Calculated properties

Within PBE+D3(BJ), a nanosheet of WTeS (C2/m, no. 12) (2-layer) is found to have a VBM depth below vacuum of 4.6 eV.